* WMo3ReS10 (space group Cm), sheet, 1 monolayer: BEEF-vdW (remark: doubtful: it includes the strain energy of another functional's geometry) ΔEf -0.7 eV atom⁻¹
* In3Ga3P2Sb2As2 (space group C2): MACE-MPA-0+D3(BJ) (machine-learned potential) ΔEf -0.2 eV atom⁻¹